Simulation summary

* clean m-ZrO2(-111), surface Zr atom (bonded to 6 O and H; 0.9 Å below the adsorbate-free surface's top heavy atom) beside intact adsorbed SiH2(NEt2)2, adsorbed at an areal density of 0.75/nm²: r²SCAN ΔSCF on r²SCAN+rVV10 geometries (remark: its lab check passed, but had no case like this; its calibration, in a metal, may not carry over; less sure for a transition metal in a compound) Zr 3d5/2 core ionization energy (relative to the vacuum level of the surface with no adsorbate, calibrated using one experimental peak) 186.42 eV